Calculated properties

Calculations on the Ir(acac)(CO)$_{2}$/Si$_{2}$H$_{6}$ thermal ALD process for Ir on Ir(211) (doses: 10 Pa for 2 s then 100 Pa for 10 s, with 5 s purges, acac: acetylacetonate) with a mean-field microkinetic model on r2SCAN+rVV10//rev-vdW-DF2 (worse than guessing on published processes) (remark: this model missed its lab check; every site acts as a step edge in the model; the precursor already loosens a ligand as it lands; the model has no sink for the precursor's carbon, so any that stays limits growth; no growth of Ir, with solid SiC favoured; that may be false, as this functional puts deposition too far uphill) yield a net Ir growth per cycle at 400 °C of 0.018 atoms/nm².